First-principles data

## CsMg2Cd2As3 in P-4m2
HSE results
ΔHf: -0.57 eV/atom